First-principles data

crystal & space group & case & method & remark & result \\
\hline
amorphous Al$_2$O$_3$ with 7.2 OH groups/nm² & - & Ti atom (bonded to 4 F, and to 3 O of the surface) of intact adsorbed TiF4, coverage 0.90 per nm² & r2SCAN on r2SCAN+rVV10 geometries & one small patch, and a learned potential made the glass; the surface is metastable, as it has a lower form; partly dissociated, with a bond stretched by over 18%; a bond of the surface opens & initial-state Bader charge of Ti (no core hole) 2.42 e \\
tantalum & Im$\bar{3}$m & Ti$_{Ta}$ center & r²SCAN & - & Ti Bader charge 1.05 e; magnetic moment on the Ti atom 0.0 Bohr magnetons; relaxation volume ΔV$_{rel}$ -0.9 Å^3; closest Ti-Ta contact 2.87 Å \\
clean C54 TiSi$_2$(001) surface & - & surface Ti atom (bonded to 8 Si, and to C of the adsorbate; level with the adsorbate-free surface's top heavy atom) beside intact adsorbed C2H6, coverage 0.64 per nm² & r2SCAN on r2SCAN+rVV10 geometries & the thin slab distorts; the surface is metastable, as it has a lower form & initial-state Bader charge of Ti (no core hole) 1.25 e; final-state Bader charge of Ti, including the core-hole charge 0.85 e \\
clean (100) surface of TiN & - & surface Ti atom (bonded to 5 N, and to C of the adsorbate; 0.1 Å below the adsorbate-free surface's top heavy atom; one of 2 alike) beside intact adsorbed CoCp(CO)2, coverage 0.86 per nm² & r2SCAN on r2SCAN+rVV10 geometries & partly dissociated, with a bond stretched by over 18% & initial-state Bader charge of Ti (no core hole) 1.83 e; final-state Bader charge of Ti, including the core-hole charge 1.45 e; initial-state ΔBE(Ti 2p3/2) range across like atoms (max − min) 0.31 eV \\
ruthenium & P6$_3$/mmc & titanium on the ruthenium sublattice at the γ$_{us}$ configuration for (0001) slip by 1/3[1$\bar{1}$00] & r²SCAN & - & Bader charge of Ti at the site nearest the fault plane 1.45 e; d$_{min}$(Ti–X) at the site nearest the fault plane, X = any neighboring atom 2.635 Å; titanium Bader net charge away from the fault (bulk-like site) 1.45 e; Ti nearest-neighbour distance far from the fault plane 2.66 Å; relaxation volume far from the fault 1.8 Å^3 \\
gallium phosphide & F$\bar{4}$3m & substitutional Ti solute on the Ga site at a coherent (111) twin boundary, a rotation twin, charge +1 & r2SCAN (VASP) & - & Bader charge of Ti at the site nearest the fault plane 1.6 e; minimum Ti–P separation for the site nearest the fault plane 2.386 Å; distance of the Ti atom from its nominal position when occupying the site nearest the fault plane 0.01 Å; titanium Bader net charge away from the fault (bulk-like site) 1.6 e; minimum Ti–P distance far from the fault plane 2.393 Å; off-center displacement of Ti far from the fault 0.01 Å \\
silicon & Fd$\bar{3}$m & Ti_Si at the (111) extrinsic stacking fault, charge 0 & r2SCAN (VASP) & - & Bader charge of Ti at the site nearest the fault plane 1.2 e; minimum Ti–Si separation for the site nearest the fault plane 2.503 Å; distance of the Ti atom from its nominal position when occupying the site nearest the fault plane 0.07 Å; titanium Bader net charge away from the fault (bulk-like site) 1.2 e; minimum Ti–Si distance far from the fault plane 2.503 Å; off-center displacement of Ti far from the fault 0.01 Å \\
bare rutile TiO2(110) & - & surface Ti atom (bonded to 5 O, and to Cl of the adsorbate; 1.4 Å below the adsorbate-free surface's top heavy atom; one of 3 alike) beside the adsorbed product of the step HfCl4 → HfCl3* + Cl*, coverage 0.87 per nm² & r2SCAN on r2SCAN+rVV10 geometries & the product may have lower forms & initial-state Bader charge of Ti (no core hole) 2.30 e; initial-state ΔBE(Ti 2p3/2) range across like atoms (max − min) 0.09 eV \\
HfN & Fm-3m & Ti migration by the vacancy mechanism, on Hf's site, paired with a vacancy of Hf & r²SCAN & - & Bader charge on Ti at the saddle point 1.45 e; magnetic moment of Ti at the transition state 0.0 Bohr magnetons; defect relaxation volume in the saddle-point configuration 2.0 Å^3; nearest titanium-nitrogen distance at the transition state 2.08 Å; nearest titanium-hafnium distance at the transition state 2.62 Å \\
hydroxylated tetragonal SrTiO3(001), SrO-ended, with 3.3 OH that bridge two Sr and 3.3 lattice OH per nm² & - & surface Ti atom (bonded to 6 O; 3.5 Å below the surface's top heavy atom; one of 4 alike) & r2SCAN on r2SCAN+rVV10 geometries & the real surface's full reconstruction is left out; the surface is metastable, as it has a lower form & initial-state Bader charge of Ti (no core hole) 2.27 e; final-state Bader charge of Ti, including the core-hole charge 2.06 e \\
amorphous HfO$_2$ film with TiN(001) top and bottom electrodes & - & Ti atom (bonded to 5 N at 2.03 to 2.14 Å; 2.1 Å from the defect's centre; in the electrode's outer plane) at an O vacancy (2.0 Å into the amorphous HfO2 from the electrode's outer plane) in a stack & r²SCAN & one small model of the interface; the stack has a lower, rebuilt form & ground-state atoms-in-molecules (AIM) charge on Ti 1.53 e \\
amorphous HfO$_2$ film with Ti$_3$AlC(001) top and bottom electrodes & - & Ti atom (bonded to 1 O at 2.00 Å, 1 C at 2.09 Å and 4 Al at 2.74 to 3.05 Å; in the electrode's outer plane) in a stack & r²SCAN & one small model of the interface; the stack's own moments are left out & ground-state atoms-in-molecules (AIM) charge on Ti 1.12 e \\
cobalt disilicide & Fm$\bar{3}$m & Ti$_{Co}$ center & r²SCAN & - & Ti Bader charge 1.13 e; magnetic moment on the Ti atom 0.0 Bohr magnetons; relaxation volume ΔV$_{rel}$ 10.3 Å^3; closest Ti-Si contact 2.38 Å \\
an extra Ti atom in amorphous MoN & - & relaxed from the largest voids, mean over sites & r²SCAN & a learned potential made the glass & Ti Bader charge in the transition state for the lowest-barrier migration hop 1.74 e; volume enclosed by the zero-flux surfaces around Ti at the lowest-barrier hop's saddle point 8.6 Å^3; local moment on the Ti atom at the top of the lowest migration barrier 0.0 Bohr magnetons; nearest-neighbour distance of Ti at the saddle point of the lowest-barrier hop 1.95 Å \\
copper dialuminide & I4/mcm & Ti$_{Cu}$ center & r²SCAN & - & Ti Bader charge 0.60 e; magnetic moment on the Ti atom 0.0 Bohr magnetons; relaxation volume ΔV$_{rel}$ 11.7 Å^3; closest Ti-Cu contact 2.43 Å; closest Ti-Al contact 2.65 Å \\
orthorhombic Hf0.5Zr0.5O2 between TiN(111) electrodes & - & Ti atom (bonded to 4 N at 2.07 to 2.13 Å and 1 O at 2.19 Å; bonded to the added N; in the electrode's outer plane that the polarization points away from) at N on O's site (1.4 Å outside the electrode's outer plane that the polarization points away from) in a stack & r²SCAN & one small model of the interface; the stack's own moments are left out & ground-state atoms-in-molecules (AIM) charge on Ti 1.56 e \\
β-Si3N4(0001) with 6.0 NH2 and 6.0 NH per nm² & - & Ti atom (in C9H21O3Ti; bonded to 3 O, and to N of the surface) of the adsorbed product of the step N-H* + Ti(OiPr)4 → N-Ti(OiPr)3* + iPrOH, coverage 0.67 per nm² & r2SCAN on r2SCAN+rVV10 geometries & the product may have lower forms; less sure, as electrons probably drifted into a level that the hole pulls down & final-state Bader charge of Ti, including the core-hole charge 1.95 e; Bader electrons gained by the adsorbate upon core-hole creation (overestimates the charge transfer) 0.48 \\
Ti single atom on pristine 1H-phase MoSe$_2$ monolayer, free-standing & - & where it lands & r2SCAN+rVV10 & - & net Bader charge of Ti 1.03 e; local magnetic moment on the Ti atom from Hirshfeld partitioning 2.26 Bohr magnetons; total magnetic moment 4 Bohr magnetons; shortest titanium–selenium distance 2.48 Å; shortest titanium–molybdenum distance 3.16 Å \\
α-cristobalite SiO$_2$(101) with 4.9 Q³ silanols/nm² & - & Ti atom (bonded to 4 O, and to O of the surface) of intact adsorbed Ti(OEt)4, coverage 0.61 per nm² & r2SCAN on r2SCAN+rVV10 geometries & - & initial-state Bader charge of Ti (no core hole) 2.23 e; final-state Bader charge of Ti, including the core-hole charge 2.02 e; Bader electrons gained by the adsorbate upon core-hole creation (overestimates the charge transfer) 0.10 \\
one Ti atom on free-standing graphene with a single C vacancy under 2% biaxial tensile strain & - & where it lands & r2SCAN+rVV10 & - & net Bader charge of Ti 1.59 e; local magnetic moment on the Ti atom from Hirshfeld partitioning 0.00 Bohr magnetons; total magnetic moment 0 Bohr magnetons; shortest titanium–carbon distance 1.92 Å \\
rhodium & Fm$\bar{3}$m & titanium diffusion by exchange with a vacancy, on Rh's site, paired with a vacancy of Rh & r²SCAN & - & QTAIM charge of Ti in the ground-state configuration 1.55 e; Ti magnetic moment in the lowest-energy configuration 0.0 Bohr magnetons; ground-state relaxation volume -3.7 Å^3; shortest Ti–Rh interatomic distance in the most stable configuration 2.67 Å \\
nickel monosilicide & Pnma & titanium diffusion by exchange with a vacancy, on Ni's site, paired with a vacancy of Ni, axes b < a < c & r²SCAN & - & QTAIM charge of Ti in the ground-state configuration 1.27 e; Ti magnetic moment in the lowest-energy configuration 0.0 Bohr magnetons; ground-state relaxation volume 3.8 Å^3; shortest Ti–Si interatomic distance in the most stable configuration 2.42 Å; shortest Ti–Ni interatomic distance in the most stable configuration 2.54 Å \\
RhAl & Pm-3m & Ti on Rh's site at the antiphase boundary on (110), with a shift of 1/2[1-11], after sliding sideways from the ideal structure & r²SCAN & - & Bader charge of Ti at the site nearest the fault plane 1.01 e; d$_{min}$(Ti–X) at the site nearest the fault plane, X = any neighboring atom 2.614 Å; titanium Bader net charge away from the fault (bulk-like site) 0.86 e; Ti nearest-neighbour distance far from the fault plane 2.636 Å; relaxation volume far from the fault 5.3 Å^3 \\
tungsten disilicide & I4/mmm & Ti$_{W}$ center & r²SCAN & - & Ti Bader charge 1.16 e; magnetic moment on the Ti atom 0.0 Bohr magnetons; relaxation volume ΔV$_{rel}$ 0.9 Å^3; closest Ti-Si contact 2.58 Å; closest Ti-W contact 3.23 Å \\